Calculated properties

CaGa$_2$ in P6$_3$/mmc, external pressure of 0.5 GPa by DFT (r2SCAN) -> density of states within about 0.2 eV of the Fermi energy 0.088 states/eV per atom
Ta3W2Pt5 in P4/mmm, -2.25% biaxial strain in the (001) plane, other dimensions held by TPSS -> density of states within about 0.2 eV of the Fermi energy 0.665 states/eV per atom